Computed values

| formula | case | functional | smallest bond length between O of the adsorbate and Al of the surface [angstrom] | smallest bond length between N of the adsorbate and Al of the surface [angstrom] | intra-adsorbate C–C bond length [angstrom] | C–O bond length in the adsorbate [angstrom] | longest C–N bond in the adsorbed species [angstrom] |
|---|---|---|---|---|---|---|---|
| dmap adsorbed on Al-terminated NiAl(100) | dmap: 1-dimethylamino-2-propoxide | rev-vdW-DF2 | 1.92 | 2.23 | 1.52 | 1.44 | 1.50 |